Calculated properties

Formula & Symmetry & System & Functional & Result \\
\hline
LiHf3As4 & P2/c & - & r2SCAN & volume per atom 19.7 Å³ per atom \\
Co14Pd & P4_2/mnm & - & r2SCAN & volume per atom 11.3 Å³ per atom \\
Cu8Ge3 & C2/m & point defect N_i & r2SCAN & N binding energy (one added atom) -1.91 eV; relaxation volume Ω_rel of an interstitial nitrogen atom 10.6 Å³; change in total magnetization of the cell upon insertion of one N atom 0.00 μ_B \\
CInSm3 & Pm-3m & - & r2SCAN & modulus of elasticity in shear 56 GPa; elastic modulus 135 GPa \\
Cu4Ga3Hg8PtS16 & I-4 & - & r2SCAN & modulus of elasticity in shear 23 GPa; elastic modulus 61 GPa \\
Cd2Zn & Fm-3m & - & r2SCAN & ΔE_f 0.06 eV/atom \\
C54HfTi26Zr27 & P-1 & - & r2SCAN & ΔE_f -0.93 eV/atom \\
Al2Ca4O11Si2 & C2 & - & r2SCAN & density 3.62 g/cm^3; decomposition energy (negative if stable) 34 meV/atom; E_coh 6.24 eV/atom \\